DFT results

We ran PBEsol on Sc2Fe4SiGeC2 (space group Amm2) and found that its ΔE_f is -0.53 eV atom⁻¹. We ran PBEsol on Zr2Ti4GeAs2 (space group Amm2) (under biaxial strain of +2% in the (001) plane) (remark: doubtful: the average over energy may be far from the value at the Fermi level itself, and can even change the other way) and found that its mean density of states in a window of roughly ±0.2 eV centred on E_F is 0.491 states/eV per atom. We ran LDA on an atomically thin sheet of Nb2S2SeTe and found that its mean density of states in a window of roughly ±0.2 eV centred on E_F is 0.802 states/eV per atom. We ran PBEsol on Y5Rh2O12 (space group C2/m) (at 16 GPa) (remark: doubtful: the smearing may have much effect on the result) and found that its maximum site-projected spin moment is 0.486 μB.